crystal	method	remark	adatom adsorption energy at the lower step edge, referenced to the isolated atom (negative if bound) [eV]
single Fe adatom at an A step (with a square microfacet) of Ir(111)	r2SCAN+rVV10	this method missed its lab check on metal adatoms	-5.775
single Cr adatom at an A step (with a square microfacet) of Pd(111)	DFT-PBEsol	the same calculation in r2SCAN+rVV10 missed its lab check on metal adatoms	-4.384
single W atom adsorbed at the B step edge (triangular microfacet) of Al(111)	r2SCAN+rVV10	this method missed its lab check on metal adatoms; the adatom is metastable, as it's lower once it enters or rearranges the surface; the adatom is partly embedded, or the surface buckles under it	-5.529
single Hf adatom at a close-packed step of Pt(100)	r2SCAN+rVV10	this method missed its lab check on metal adatoms; the adatom is metastable, as it's lower once it enters or rearranges the surface; the program warned about an electronic state	-10.116
single Mo atom adsorbed at the B step edge (triangular microfacet) of Os(0001)	r2SCAN+rVV10	this method missed its lab check on metal adatoms	-5.665
single Ru adatom at an A step (with a square microfacet), with Mn in every third site of its edge, of Ru(0001)	RPBE	the same calculation in r2SCAN+rVV10 missed its lab check on metal adatoms; the added element's arrangement is assumed	-5.735
a single Pt adatom at an A step (with a square microfacet) of Hf(0001)	r2SCAN+rVV10	this method missed its lab check on metal adatoms; the program warned about an electronic state; the slab's magnetism may be an artefact	-8.508
a single In adatom at a close-packed step of Mo(110)	r2SCAN+rVV10	this method missed its lab check on metal adatoms; the slab's magnetism may be an artefact	-4.091